DFT results

## Ta2Co2GeSi (Pmc21)
HSE06 results
density of states within about 0.4 eV of the Fermi level: 0.224 states/eV per atom